{"compound": "NiCuAl2", "space_group": "P4/mmm", "method": "MACE-MPA-0 (machine-learned potential)", "bulk modulus B_0 [GPa]": 147}
{"compound": "V3Ni2Si", "space_group": "Fd-3m", "method": "DFT (PBE)", "a [Å]": 10.63}